First-principles data

Task: estimate the r2SCAN+rVV10 result for C22H18Cu4I4N4S2 in #2.
Answer: conduction-band effective mass along a 8.5 m₀

Task: estimate the r²SCAN result for Li2AuSn in #216.
Answer: absorption cross section per unit volume of a small sphere in water from 400 to 700 nm 30 μm²/μm³ and absorption cross section per unit volume of a small sphere in water from 700 to 1350 nm 3.2 μm²/μm³

Q: What does r2SCAN+rVV10 give for Tl4Ca3Cl10 in #139?
A: The E_above_hull is 57 meV per atom, the E_coh per atom is 3.74 eV atom⁻¹, the crystallographic density D_x is 4.18 g/cm^3 and the formation energy with SOC is -1.973 eV atom⁻¹.

Q: What does r²SCAN give for Ca2Rh3PdGa4 in #115?
A: The CIE L* is 82, the CIE 1976 a* coordinate is 0.00, the colour coordinate b* is 5 and the metric chroma C*_ab is 5.

Task: estimate the r²SCAN result for Ac2MnScS6 in #14.
Answer: E_above_hull 28 meV per atom, E_coh per atom 5.26 eV atom⁻¹, crystallographic density D_x 5.37 g/cm^3 and formation energy with SOC -2.058 eV atom⁻¹

Task: estimate the r2SCAN shifted to the HSE06 gap result for Ag3SF in #14.
Answer: long-wavelength refractive index 2.86, high-frequency relative permittivity 8.17, real refractive index (589 nm) 3.39, static electronic birefringence 0.220, birefringence Δn at 589 nm 0.410 and energy at which direct absorption first reaches 1 per micrometre 1.39 eV

Task: estimate the r²SCAN result for Ti5Sn3N in #193.
Answer: reflectance at 450 nm 49 %, reflectance at 550 nm 47 %, reflectance at 633 nm 48 % and reflectance at 650 nm 49 %

Task: estimate the r²SCAN result for GaV4N2S in #187.
Answer: Fermi-level DOS projected onto Ga 4s orbitals (per eV per Ga atom) 0.010, Fermi-level DOS projected onto Ga 4p orbitals (per eV per Ga atom) 0.14, Fermi-level DOS projected onto V 3d orbitals (per eV per V atom) 1.17, Fermi-level DOS projected onto N 2p orbitals (per eV per N atom) 0.14 and Fermi-level DOS projected onto S 3p orbitals (per eV per S atom) 0.17